Ni1 Pt1 S4 in P2/m, nanosheet, 2-layer-thick film by N12-SX (remark: doubtful: this k-mesh is coarse for a metal) -> VBM depth below vacuum 6.1 eV
Au1 La2 Rh2 in P2/m by r²SCAN -> a 3.982 Å, b-axis length 3.897 Å, c-axis length 7.734 Å, density 9.741 g/cm^3, mean distance to the closest neighbouring atom 2.783 Å, average distance from Rh to its 7 nearest neighbors 2.839 Å
Al1 Ga2 In1 P4 in Pm, Pb-for-In substitution, substitution level 1/4 by r²SCAN+SOC -> substitution energy 2.1 eV
Ba1 Bi2 Pd4 in P4$_2$/mnm, neutral vacancy on the Bi sublattice, 28-site supercell by r²SCAN -> electronic density of states near the Fermi level (within about 0.4 eV) 0.538 states/eV per atom
BaGe7As10P2 in P-1 by SCAN+rVV10 (remark: doubtful: it includes the strain energy of another functional's geometry) -> enthalpy of formation -0.2 eV per atom
Al1 Co2 Ni1 Pt2(010) in C2/m, 3.7 Å thin film by r²SCAN -> electronic density of states near the Fermi level (within about 0.2 eV) 0.858 states/eV per atom, spin polarization near the Fermi level -61.90 %, maximum local spin moment 2.064 μ_B
Hf1 Rh2 Y2(100) in P4/mbm, 10.4 Å thin film by r²SCAN -> mean distance to the closest neighbouring atom 2.712 Å, film thickness (nucleus to nucleus) 9.464 Å, shortest interatomic distance 2.568 Å
Al1 Zn1 Zr2, (100)-oriented slab, ~11 Å slab cut parallel to the {110} planes of the tetragonal parent structure by GGA-PBEsol -> a 4.270 Å, b-axis length 8.015 Å, mean distance to the closest neighbouring atom 2.885 Å, vertical distance between the top and bottom atoms 8.553 Å
Co1 Pd1 Ti2 in P4/mmm by r²SCAN+rVV10 -> mean atomic volume 14 Å³/atom
Cu1 Ga1 Pt4 in C2/m by r²SCAN -> a 11.39 Å, b-axis length 2.807 Å, c-axis length 5.565 Å, density 17.59 g/cm^3, mean distance to the closest neighbouring atom 2.625 Å, interaxial angle β in the conventional cell 104.2 degrees
La1 N2 V1(10$\bar{1}$0) in P3$_1$21, 16.0 Å thin film by GGA-PBEsol -> specific surface energy 1.6 J/m²
IrCuZnGa, (100) film, about 10 Å thick by LDA -> vacuum work function 4.6 eV